Calculations on Sr4Hf2ZrNbO12 (space group No. 139) with DFT-PBE (remark: doubtful: the cell and its end members may not have kept one structure) yield an enthalpy of mixing ΔH_mix from the P4/mmm end members Sr2HfNbO6 and Sr2HfZrO6 of 11.24 meV/atom.